DFT results

[DFT-PBEsol] CuFe2Rh3 (10-10) in No. 164, 10.8 Å thick: average DOS within approximately ±0.2 eV of the Fermi level = 1.108 states/eV per atom, degree of spin polarisation around E_F = 10.25 %
[DFT (LDA)] BiInSn (110) in No. 216, 7.8 Å thick: average DOS within approximately ±0.2 eV of the Fermi level = 0.365 states/eV per atom
[HSE12s] NbV2 (10-10) in No. 194, 8.7 Å thick: average DOS within approximately ±0.2 eV of the Fermi level = 0.780 states/eV per atom
[DFT-PBEsol] BaPtIn3 in P4/nmm, (100) surface, 4.8 Å film (remark: doubtful): average DOS within approximately ±0.2 eV of the Fermi level = 0.521 states/eV per atom
[MS1] Al7Co2Fe2 (010) in No. 12, 11.1 Å thick: average DOS within approximately ±0.2 eV of the Fermi level = 0.256 states/eV per atom, degree of spin polarisation around E_F = 41.66 %, maximum local spin moment = 1.561 μB
[HISS] RuSi2Ti2, thin film exposing the (100) face, ~9 Å thick, indexed on the ordered crystal's axes, outermost Ti replaced by Ta: average DOS within approximately ±0.2 eV of the Fermi level = 0.309 states/eV per atom
[r2SCAN+SOC] Ti4AuIn3 in P4/mmm, (110) surface, 10.4 Å film: average DOS within approximately ±0.2 eV of the Fermi level = 1.069 states/eV per atom
[hybrid DFT (HSE06)] Cu3Pt4Sn (100) in No. 139, 8.0 Å thick (remark: doubtful): average DOS within approximately ±0.2 eV of the Fermi level = 0.302 states/eV per atom